- Mg₃NSb (Pm3̄m), 121Sb Mössbauer parameters: r²SCAN Sb Mössbauer isomer shift with respect to InSb 1.64 mm/s, signed quadrupole coupling constant (QCC) of Sb 0.00 mm/s
- Ir₆NbTi₅ (Immm): r²SCAN DOS at E_F 0.49 per eV per atom
- CaPt₂SbSn (P2₁/m): r²SCAN number of electrons in occupied 5d states per Pt atom 9.2, band center ε_5d − E_F of occupied Pt states -3.70 eV, number of electrons in occupied 5s states per Sn atom 1.5, band center ε_5s − E_F of occupied Sn states -7.96 eV, number of electrons in occupied 5p states per Sn atom 2.9, band center ε_5p − E_F of occupied Sn states -3.59 eV
- Mg₃NY₃ (Fd3̄m): r²SCAN formation energy per atom -0.58 eV atom⁻¹
- Co₆F₁₁O (Cm): r2SCAN+U atomic volume 11.5 Å3/atom
- Cl₆In₂KTb (R3): r2SCAN+rVV10 atomic volume 30.8 Å3/atom
- Cu₂GaO₇SmSr₂ (Ima2): r²SCAN electron mass parallel to the c-axis 0.68 m₀, electron effective mass along b 0.68 m₀, electron m* (∥ a) 37 m₀
- AlGe₂La₅ (I4/mcm): r²SCAN atomic volume 30.0 Å3/atom
- rubidium carnallite (RbMgCl₃·6H₂O): r²SCAN electron density-of-states effective mass 0.47 m₀, conduction band effective density of states N_c at room temperature 8.2e+18 per cm³, gap to the next-higher conduction band 0.90 eV, m_h 11 m₀, DOS effective mass m*_DOS (holes) 13 m₀, effective density of states for holes at room temperature 1.2e+21 per cm³
- EuPd₃S₄ (Pm3̄n): r²SCAN interband part of Im ε(ω) at a photon energy of 3 eV 9.8, interband part of Im ε(ω) at a photon energy of 5 eV 5.3
- CrB-type NdPt: r²SCAN spectral position of the reflectivity minimum 700 nm, reflectance at the dip 38 %
- Zr2CrPt (P4/mmm): r²SCAN atomic volume 17.8 Å3/atom